Calculated properties

Task: estimate the r2SCAN result for a F dopant on an O site adjacent to a Sn dopant on a Hf site in m-hafnium dioxide (charge -1, on the O site with 3 Hf at 2.04 to 2.14 Å, atom: Hf with 6 O at 2.04 to 2.22 Å and 1 F at 2.19 Å, 2.2 Å from the defect).
Answer: Bader charge of Hf (ground state) 2.65 e and change in the Bader charge of Hf (from the perfect crystal) 0.00 e